Calculated properties

- AgBiNiF6 [P-31c, trigonal]: r2SCAN+U per-atom electron population of the occupied Ni(3d) states 8.1, band center ε_3d − E_VBM of occupied Ni states -2.82 eV, per-atom electron population of the occupied F(2p) states 5.7, band center ε_2p − E_VBM of occupied F states -4.09 eV
- CsCuAm2S4 [Cmcm, orthorhombic]: r2SCAN+rVV10 per-atom electron population of the occupied Cs(5p) states 5.9, band center ε_5p − EF of occupied Cs states -8.30 eV, per-atom electron population of the occupied Cu(3d) states 9.6, band center ε_3d − EF of occupied Cu states -2.45 eV, per-atom electron population of the occupied Am(6d) states 2.0, per-atom electron population of the occupied Am(5f) states 6.5
- ZnFe2AsO4 [C2/c]: r2SCAN+U per-atom electron population of the occupied As(4p) states 2.1, band center ε_4p − EF of occupied As states -4.99 eV, per-atom electron population of the occupied O(2p) states 5.1, band center ε_2p − EF of occupied O states -5.14 eV
- K3Ag3Ta2Se8 [C2/c, monoclinic]: r2SCAN+rVV10 per-atom electron population of the occupied K(3p) states 6.0, band center ε_3p − E_VBM of occupied K states -13.72 eV, per-atom electron population of the occupied Ag(4d) states 9.8, band center ε_4d − E_VBM of occupied Ag states -3.77 eV, per-atom electron population of the occupied Ta(5d) states 3.8, per-atom electron population of the occupied Se(4p) states 4.7
- KAgPd2F8 [P2/m, monoclinic]: r²SCAN per-atom electron population of the occupied K(3p) states 6.0, band center ε_3p − E_VBM of occupied K states -10.91 eV, per-atom electron population of the occupied Ag(4d) states 9.8, band center ε_4d − E_VBM of occupied Ag states -1.11 eV, per-atom electron population of the occupied Pd(4d) states 8.0, band center ε_4d − E_VBM of occupied Pd states -2.83 eV
- CON6 [Pnma, orthorhombic]: r2SCAN+rVV10 per-atom electron population of the occupied C(2p) states 1.7, band center ε_2p − E_VBM of occupied C states -6.35 eV, per-atom electron population of the occupied O(2p) states 4.6, band center ε_2p − E_VBM of occupied O states -2.75 eV, per-atom electron population of the occupied N(2p) states 2.9, band center ε_2p − E_VBM of occupied N states -4.67 eV
- La3CrC3 [Cmcm]: r²SCAN per-atom electron population of the occupied La(5d) states 2.0, per-atom electron population of the occupied La(4f) states 0.2, band center ε_4f − EF of occupied La states -2.00 eV, per-atom electron population of the occupied Cr(3d) states 4.9, band center ε_3d − EF of occupied Cr states -2.37 eV, per-atom electron population of the occupied C(2p) states 3.2
- NaZnAs [P4/nmm, tetragonal]: r²SCAN per-atom electron population of the occupied Zn(3d) states 10, band center ε_3d − E_VBM of occupied Zn states -7.45 eV, per-atom electron population of the occupied As(4s) states 1.8, band center ε_4s − E_VBM of occupied As states -10.72 eV, per-atom electron population of the occupied As(4p) states 4.7, band center ε_4p − E_VBM of occupied As states -2.58 eV
- CeBi2O4Te [P4/mmm]: r2SCAN+U per-atom electron population of the occupied Ce(5d) states 1.3, band center ε_5d − EF of occupied Ce states -4.95 eV, per-atom electron population of the occupied Ce(4f) states 0.8, band center ε_4f − EF of occupied Ce states -3.08 eV, per-atom electron population of the occupied Bi(6s) states 1.8, band center ε_6s − EF of occupied Bi states -10.18 eV
- K2AlF5·H2O [Cmcm]: r²SCAN per-atom electron population of the occupied K(3p) states 6.0, band center ε_3p − E_VBM of occupied K states -10.01 eV, per-atom electron population of the occupied Al(3p) states 0.5, band center ε_3p − E_VBM of occupied Al states -3.82 eV, per-atom electron population of the occupied O(2p) states 5.1, band center ε_2p − E_VBM of occupied O states -2.10 eV
- Sc4TaN5 [Immm, orthorhombic]: r²SCAN per-atom electron population of the occupied Sc(3d) states 1.5, band center ε_3d − EF of occupied Sc states -4.13 eV, per-atom electron population of the occupied Ta(5d) states 3.1, band center ε_5d − EF of occupied Ta states -4.62 eV, per-atom electron population of the occupied N(2p) states 4.2, band center ε_2p − EF of occupied N states -4.57 eV
- Ni12ZnSn3 [P4/mmm, tetragonal]: r²SCAN per-atom electron population of the occupied Ni(3d) states 8.9, band center ε_3d − EF of occupied Ni states -1.79 eV, per-atom electron population of the occupied Zn(3d) states 10, band center ε_3d − EF of occupied Zn states -7.18 eV, per-atom electron population of the occupied Sn(5s) states 1.5, band center ε_5s − EF of occupied Sn states -8.53 eV